Calculations on cubic Sr2NiAsO6 [No. 225] with HSE06 yield a sizes of the largest moments within atomic spheres (Ni) of 1.83 μB and a sizes of the largest moments within atomic spheres (O) of 0.25 μB.
With r2SCAN, we obtain for Sr2NiPtAl4 [Amm2] a resistivity times mean free path along worst axis of 21.9 ×10⁻¹⁶ Ω m².
Calculations on monoclinic GeV2S4 [No. 12] with r2SCAN yield a states at the Fermi level of 0.14 per eV per atom.
Calculations on monoclinic Sc6CN2 [No. 12] with r2SCAN yield a permittivity at 633 nm (ε1) of 1.9 and a permittivity at 633 nm (ε2) of 8.5.